Computed values

Q: What does AM05 give for HfTi₂ [P3̄m1] (remark: doubtful: the average over energy may be far from the value at the Fermi level itself, and can even change the other way)?
A: The N(E) within ~0.4 eV of E_F is 1.156 states/eV per atom.

Q: What does DFT-PBEsol give for a neutral N vacancy defect (site 2 of 2) in Ti₄CN₃ [Cmmm] (32 atoms per supercell)?
A: The N(E) within ~0.4 eV of E_F is 0.352 states/eV per atom.